Simulation summary

| Formula | Symmetry | Functional | Computed direct–fundamental quasiparticle gap difference (G₀W₀, electron–hole interaction neglected) [eV] |
|---|---|---|---|
| YTh2SiN5 | Pna2_1, #33 | G₀W₀@r²SCAN | 0.02 |